Calculated properties

## rutile GeO2, vanadium interstitial, at the energy minimum of the migration path
r2SCAN results
remark: not checked against measurements
Ω_rel for q = +3 with EF at the valence-band maximum: 20.5 Å³
ΔV_rel (q = +3, EF = EC): 45.2 Å³